First-principles data

optB88-vdW//rev-vdW-DF2 gives Rh(PF$_3$)$_2$(a) → Rh(PF$_3$)(a) + PF$_3$(a) on the rhodium (100) surface (remark: this method puts whole depositions too far uphill; a ligand is bound by another atom than usual) a reaction energy (each species adsorbed separately) of -0.14 eV.